At the r²SCAN level, HfTiB3 in Cmcm shows a DOS at EF of 0.24 per eV per atom. At the r²SCAN level, Mg2ScHf3N6 in C2/m shows a DOS at EF of 0.11 per eV per atom. At the r²SCAN level, DyNiGa2 in Cmcm shows a bulk resistivity times mean free path along the axis where the product is largest of 24.4 ×10⁻¹⁶ Ω m². According to r²SCAN+rVV10, Re2NS2Cl11 in C2/c has a 3p orbital population per Cl atom (occupied states) of 5.3 and a band center ε_3p − E_VBM of occupied Cl states of -2.92 eV.